{"formula": "reaction Ni(tmeda)Cl* → Ni(tmeda)* + Cl* on Ni(111)", "case": "tmeda: tetramethylethylenediamine", "xc": "r2SCAN+rVV10//rev-vdW-DF2", "remark": "the same calculation in rev-vdW-DF2 missed its lab check", "reaction barrier measured from the adsorbed reactant [eV]": 0.09}
{"formula": "reaction Hf(cyclo[CCHCHCHCH])Cl* → Hf(cyclo[CCHCHCHCH])* + Cl* on Hf/N-terminated HfN(100)", "xc": "optB88-vdW//rev-vdW-DF2", "remark": "the same calculation in rev-vdW-DF2 missed its lab check", "reaction barrier measured from the adsorbed reactant [eV]": 1.17}
{"formula": "reaction cyclo[CH(SiI)CHCHCHCH]* → (Cp)* + SiI* on Si-terminated ZrSi2(021) (axes c < a < b)", "xc": "r2SCAN+rVV10//rev-vdW-DF2", "remark": "the same calculation in rev-vdW-DF2 missed its lab check", "reaction barrier measured from the adsorbed reactant [eV]": 0.37}
{"formula": "the reaction Ti(N(CH3)2)3(Cp)* → Ti(N(CH3)2)2(Cp)* + N(CH3)2* on Si-terminated C54-TiSi2(111) precovered with 4.4 I per nm²", "case": "1.82 nm² cell", "xc": "r2SCAN+rVV10//rev-vdW-DF2", "remark": "the same calculation in rev-vdW-DF2 missed its lab check on clean surfaces' barriers; the layer rearranges into a higher form than its reference, and a lower one may exist", "reaction barrier measured from the adsorbed reactant [eV]": 1.04, "ETS relative to the gas-phase reactant [eV]": 0.45}
{"formula": "RuCl4* → RuCl3* + Cl* on Ru(0001) precovered with 5.9 CH3/nm²", "case": "simulation cell of 1.02 nm² in the surface plane", "xc": "r2SCAN+rVV10//rev-vdW-DF2", "remark": "the same calculation in rev-vdW-DF2 missed its lab check on clean surfaces' barriers; the saddle has no imaginary mode on a rigid slab; the layer rearranges into a higher form than its reference, and a lower one may exist; may be bound too weakly, as this method favours another spin", "reaction barrier measured from the adsorbed reactant [eV]": 0.22, "ETS relative to the gas-phase reactant [eV]": -4.41, "ΔEa,app (covered − clean), with gas-phase reference states [eV]": 2.02}
{"formula": "reaction Ni(tmeda)(C2H4)Cl* → Ni(tmeda)Cl* + C2H4* on Al-terminated NiAl(100)", "case": "tmeda: tetramethylethylenediamine", "xc": "rev-vdW-DF2", "remark": "this method missed its lab check; a bond is so stretched that an adsorbate may be little more than its pieces; an earlier saddle may be higher; further bonds break past the saddle", "reaction barrier measured from the adsorbed reactant [eV]": 0.05}
{"formula": "reaction Rh(Me-amd)(CO)2* → Rh(Me-amd)(CO)* + CO* on Rh(111) precovered with 10.2 H per nm²", "case": "1.57 nm² cell, Me-amd: N,N'-dimethylacetamidinate", "xc": "rev-vdW-DF2", "remark": "this method missed its lab check on clean surfaces' barriers; a ligand is bound by another atom than usual", "reaction barrier measured from the adsorbed reactant [eV]": 0.11}
{"formula": "the reaction Al(CH3CH(CH2)CH3)I2* → Al(CH3CH(CH2)CH3)I* + I* on Al/Cu-terminated θ-CuAl2(101)", "xc": "r2SCAN+rVV10//rev-vdW-DF2", "remark": "the same calculation in rev-vdW-DF2 missed its lab check", "reaction barrier measured from the adsorbed reactant [eV]": 0.00, "ETS relative to the gas-phase reactant [eV]": -2.17}
{"formula": "the reaction AlCpCl* → AlCl* + (Cp)* on Al/Cu-terminated η2-CuAl(001) (axes b < c < a)", "xc": "RPBE//rev-vdW-DF2", "reaction barrier measured from the adsorbed reactant [eV]": 0.62}
{"formula": "the reaction Al(CH3CH(CH2)CH3)2(EtCp)* → Al(CH3CH(CH2)CH3)2* + (EtCp)* on Al-terminated Ni2Al3(10-11)", "xc": "RPBE//rev-vdW-DF2", "remark": "an adsorbate's ring lies on the surface, and has nearly left its metal; the top lies below the separated reactants or products", "reaction barrier measured from the adsorbed reactant [eV]": -0.06}
{"formula": "Zr(C2H5)F3* → ZrF3* + C2H5* on D0₂₃ ZrAl3(110) (Al-terminated)", "xc": "rev-vdW-DF2", "remark": "this method missed its lab check", "reaction barrier measured from the adsorbed reactant [eV]": 0.92}
{"formula": "Mo(CH2CHCH2)(CO)2* → Mo(CO)2* + CH2CHCH2* on Mo(111)", "xc": "rev-vdW-DF2", "remark": "this method missed its lab check; the barrier may be far too high, as the path may not begin at the reactant's lowest pose", "reaction barrier measured from the adsorbed reactant [eV]": 0.73}
{"formula": "SiHI3* → SiI3* + H* on the Mo/Si-terminated (110) surface of tetragonal MoSi2", "xc": "r2SCAN+rVV10//rev-vdW-DF2", "remark": "the same calculation in rev-vdW-DF2 missed its lab check; it probably has a faster way to split", "reaction barrier measured from the adsorbed reactant [eV]": 0.66, "ETS relative to the gas-phase reactant [eV]": -2.33}
{"formula": "the reaction SiH2I2* → SiH2I* + I* on Co/Si-terminated CoSi(100) precovered with 1.9 (Cp) per nm²", "case": "1.56 nm² cell", "xc": "r2SCAN+rVV10//rev-vdW-DF2", "remark": "the same calculation in rev-vdW-DF2 missed its lab check on clean surfaces' barriers; it may split as it lands; the barrier may be too high, as the path starts above the reactants' lowest state; the slab's lower magnetic state isn't used", "reaction barrier measured from the adsorbed reactant [eV]": 0.69}
{"formula": "reaction SiH3CH3* → CH3* + SiH3* on Si-terminated MnP-type RhSi(011) (axes b < a < c) precovered with 4.4 PF3 per nm²", "case": "simulation cell of 1.58 nm² in the surface plane", "xc": "r2SCAN+rVV10//rev-vdW-DF2", "remark": "the same calculation in rev-vdW-DF2 missed its lab check on clean surfaces' barriers; only an estimate, as no saddle converged", "reaction barrier measured from the adsorbed reactant [eV]": 2.32, "activation barrier for the back reaction starting from separately adsorbed products [eV]": 2.89, "ETS relative to the gas-phase reactant [eV]": 2.00}
{"formula": "fragmentation of surface-bound SiH3N(CH3)2 into N(CH3)2 and SiH3 adsorbates on Si-terminated NbSi2(10-12) after preadsorption of 6.5 × 10¹⁴ Br atoms/cm²", "case": "simulation cell of 1.53 nm² in the surface plane", "xc": "optB88-vdW//rev-vdW-DF2", "remark": "the same calculation in rev-vdW-DF2 missed its lab check on clean surfaces' barriers; the surface itself rearranges", "reaction barrier measured from the adsorbed reactant [eV]": 2.02, "ETS relative to the gas-phase reactant [eV]": 1.47}
{"formula": "the reaction NiCp(NO)* → Ni(Cp)* + NO* on Si-terminated NiSi2(111) precovered with 5.2 I per nm²", "case": "1.15 nm² cell", "xc": "optB88-vdW//rev-vdW-DF2", "remark": "the same calculation in rev-vdW-DF2 missed its lab check on clean surfaces' barriers; an adsorbed state may be short-lived", "reaction barrier measured from the adsorbed reactant [eV]": 0.49}
{"formula": "the reaction SiH2I2* → SiHI2* + H* on Ni/Si-terminated NiSi(111) precovered with 1.9 dmap per nm²", "case": "1.54 nm² cell, dmap: 1-dimethylamino-2-propoxide", "xc": "RPBE//rev-vdW-DF2", "remark": "the layer has a lower arrangement that the search missed; the reactant is unbound in this method, so this means little", "reaction barrier measured from the adsorbed reactant [eV]": 0.15}
{"formula": "reaction SiH3CH3* → CH3* + SiH3* on Si-terminated IrSi(011) (axes b < a < c) precovered with 2.5 CH2CHCH2 per nm²", "case": "simulation cell of 1.57 nm² in the surface plane", "xc": "optB88-vdW//rev-vdW-DF2", "remark": "the same calculation in rev-vdW-DF2 missed its lab check on clean surfaces' barriers", "reaction barrier measured from the adsorbed reactant [eV]": 2.06, "ETS relative to the gas-phase reactant [eV]": 1.66, "ΔEa,app (covered − clean), with gas-phase reference states [eV]": 0.45}
{"formula": "the reaction CH3CHOH* → CH3CHO* + H* on Pt(111)", "xc": "r2SCAN+rVV10//rev-vdW-DF2", "remark": "the same calculation in rev-vdW-DF2 missed its lab check", "reaction barrier measured from the adsorbed reactant [eV]": 0.80}
{"formula": "reaction iPr-amd* → CH3CH(CH3)NC(CH2)NCH(CH3)CH3* + H* on Co/Si-terminated CoSi2(110)", "case": "iPr-amd: N,N'-diisopropylacetamidinate", "xc": "r2SCAN+rVV10//rev-vdW-DF2", "remark": "the same calculation in rev-vdW-DF2 missed its lab check", "reaction barrier measured from the adsorbed reactant [eV]": 0.97}
{"formula": "reaction SiClOC(CH3)(CHC(CH3)(O))* → SiOC(CH3)(CHC(CH3)(O))* + Cl* on Sc/Si-terminated ScSi(010) (axes c < a < b)", "xc": "RPBE//rev-vdW-DF2", "remark": "the top lies below the separated reactants or products", "reaction barrier measured from the adsorbed reactant [eV]": -0.03}
{"formula": "reaction SiH2Cl2* → SiH2Cl* + Cl* on Si-terminated PtSi(011) (axes b < a < c) precovered with 3.8 CH2CHCH2 per nm²", "case": "simulation cell of 1.58 nm² in the surface plane", "xc": "r2SCAN+rVV10//rev-vdW-DF2", "remark": "the same calculation in rev-vdW-DF2 missed its lab check on clean surfaces' barriers; the barrier may be too high, as the path starts above the reactants' lowest state; the layer rearranges into a higher form than its reference, and a lower one may exist", "reaction barrier measured from the adsorbed reactant [eV]": 1.29, "activation barrier for the back reaction starting from separately adsorbed products [eV]": 1.99, "ETS relative to the gas-phase reactant [eV]": 0.85, "ΔEa,app (covered − clean), with gas-phase reference states [eV]": 0.83}
{"formula": "CHCCH* → CHC* + CH* on Ir(100)", "xc": "rev-vdW-DF2", "remark": "this method missed its lab check", "reaction barrier measured from the adsorbed reactant [eV]": 0.97}